Calculated properties

compound & space group & case & theory & energy relative to the unstrained cell [meV/atom] & mean in-plane stress, positive in tension [GPa] \\
\hline
GdCdAsO & P4/nmm, no. 129 & -2.4% biaxial strain in the (001) plane & PET-OMat-S (machine-learned potential) & 10.77 & -3.813 \\